Crystal & Symmetry & Case & Method & Remark & Result \\
\hline
cubic CO$_2$ & Pa-3 & at 1 GPa & r²SCAN+D3(BJ) & - & electron effective mass 0.71 mₑ \\
Pt3Ni5Ge3Si5 & Cm & at 3 GPa & PBEsol & - & DOS near E$_F$ (about ±0.4 eV) 0.303 states/eV per atom \\
Sn2Pb3S2Se3 & R3m & - & r²SCAN & doubtful: the gap is so narrow that the bands may be inverted & electron effective mass 0.12 mₑ \\
tetragonal Mg$_2$NaAlSe$_4$ & I-42m & - & PBEsol & - & ε(0) 7.4 \\